| formula | space group | method | enthalpy of formation [eV atom⁻¹] |
|---|---|---|---|
| monoclinic IrPtGeSi | Pm | PET-OMAD-S (machine-learned potential) | -0.61 |
| SnC3O8 | C2 | MACE-MPA-0 (machine-learned potential) | -1.15 |